DFT results

Compound, Space group, Method, Result
CsCaInCl6, P312, hybrid DFT (HSE06), computed E_g^dir 5.38 eV; computed E_gap with SO coupling 5.34 eV
TlFeBr4, I41/amd, hybrid DFT (HSE06), computed E_g^dir 2.80 eV; computed E_gap with SO coupling 2.74 eV
Na2TlNp3Te6, "C2/m, monoclinic", hybrid DFT (HSE06), computed E_g^dir 1.50 eV
Fr5AuPoO2, "P4/mmm, tetragonal", hybrid DFT (HSE06), "computed E_g^dir 1.67 eV; computed E_gap with SO coupling 1.47 eV; computed direct gap E_g,dir with spin-orbit coupling included 1.49 eV"